With a mean-field microkinetic model on rev-vdW-DF2 (worse than guessing on published processes), we obtain for thermal atomic layer deposition of Ir on Ir(111) from Ir(CH₂CHCH₂)₃ and N₂H₄, with Ir(CH₂CHCH₂)₃ dosed first (doses: 10 Pa for 2 s then 100 Pa for 10 s, with 5 s purges) (remark: this model missed its lab check; the precursor already loosens a ligand as it lands; the model has no sink for the precursor's carbon, so any that stays limits growth; self-limited growth, with solid C favoured) a net growth per cycle (GPC) of Ir at 200 °C of 0.60 atoms/nm² and a net growth per cycle (GPC) of Ir at 300 °C of 1.1 atoms/nm².